First-principles data

Within rev-vdW-DF2, the elementary step CH₃C* → CH₃* + C* on the Al-terminated (110) surface of γ-phase TiAl (remark: this method missed its lab check) is found to have an activation barrier from the adsorbed reactant of 1.35 eV.

the reaction CH3CH2CH3* → CH3CHCH3* + H* on Mo/Si-terminated tetragonal MoSi2(110) was studied in optB88-vdW//rev-vdW-DF2 (remark: the same calculation in rev-vdW-DF2 missed its lab check), where its activation barrier from the adsorbed reactant equals 1.06 eV and its energy of the transition state relative to the gas-phase reactant equals 0.52 eV.

Within rev-vdW-DF2, *Al(CH₃)Br₂ → *Al(CH₃)Br + *Br on the Al/Sc-terminated Al₃Sc(111) facet (remark: this method missed its lab check) is found to have an activation barrier from the adsorbed reactant of 0.08 eV and an energy of the transition state relative to the gas-phase reactant of -1.84 eV.

the decomposition of surface-bound PF₂O to surface-bound PF₂ and oxygen adatom on Ru(0001) was studied in r2SCAN+rVV10//rev-vdW-DF2 (remark: the same calculation in rev-vdW-DF2 missed its lab check), where its activation barrier from the adsorbed reactant equals 1.25 eV.

Within RPBE//rev-vdW-DF2, the reaction COH* → OH* + C* on Si-terminated NiSi2(111) is found to have an activation barrier from the adsorbed reactant of 0.76 eV.

Within RPBE//rev-vdW-DF2, the decomposition of surface-bound MoHF₄ to surface-bound MoF₄ and hydrogen adatom on Mo(110) is found to have an activation barrier from the adsorbed reactant of 0.03 eV.

the reaction Ir(EtCp)(cod)* → Ir(cod)* + (EtCp)* on Ir(111) precovered with 3.7 NH per nm² (1.61 nm² cell, cod: 1,5-cyclooctadiene) was studied in r2SCAN+rVV10//rev-vdW-DF2 (remark: the same calculation in rev-vdW-DF2 missed its lab check on clean surfaces' barriers; the search may have missed a lower arrangement of the layer; the saddle is mainly another motion than the bond's breaking), where its activation barrier from the adsorbed reactant equals 1.36 eV.

Al(Me-amd)(CH₃)* → Al(Me-amd)* + CH₃* on the Al/Ni-terminated NiAl(110) surface (Me-amd: N,N'-dimethylacetamidinate) was studied in r2SCAN+rVV10//rev-vdW-DF2 (remark: the same calculation in rev-vdW-DF2 missed its lab check), where its activation barrier from the adsorbed reactant equals 0.82 eV.